First-principles data

HSE06 hybrid DFT gives Sb-site Bi in CsKAgSb in P2$_1$/m (1 in 8) a computed maximum bandgap in the neighbourhood of the Fermi energy of 1.603 eV and a computed energy separation between the highest filled and lowest empty states of 1.603 eV.
HSE06 hybrid DFT gives W-site Rh in hexagonal tungsten disilicide (1 in 9) a computed energy separation between the highest filled and lowest empty states of 0.000 eV.
MS-PBEl gives a neutral missing Si atom in RhPtSi in F$\bar{4}$3m (48-atom cell, from the pure elements) (remark: doubtful: it includes the strain energy of another functional's geometry) a formation enthalpy of 5.07 eV.
DFT (PBEsol) gives a film with its surfaces parallel to the (110) planes of yttrium disilicide (YSi$_2$) (about 8 Å thick, with La for the outermost Y) an average nearest-neighbor distance of 2.549 Å, a thickness between the outermost atoms of 6.957 Å and a distance from a substituted site to the nearest host atom in the film of 2.920 Å.
r²SCANh gives the neutral F self-interstitial in ScMoO$_4$F in C2/m (28-atom cell) a computed maximum bandgap in the neighbourhood of the Fermi energy of 3.174 eV, a total spin magnetic moment of the cell of 1 μ_B and a maximum local spin moment of 0.237 μ_B.
PET-OMat-S (machine-learned potential) predicts that the (11-20) surface of RbMgCrBr6 in P312 (13.3 Å film) has a specific surface energy of 0.15 J m-2.
GW (G0W0@r²SCAN) predicts that a nanosheet of InSiTe$_3$ in P$\bar{3}$1m (1 layer) has a computed minimum vertical band gap of 1.996 eV.
r2SCAN meta-GGA predicts that a neutral Nb-on-Li antisite in Li2BaNb2O7 in I4/mmm (24-atom cell) (remark: doubtful: the moment doesn't fit the electron count, so bands are partly filled on this k-mesh) has a total spin magnetic moment of the cell of 0.751 μ_B and a maximum local spin moment of 0.273 μ_B.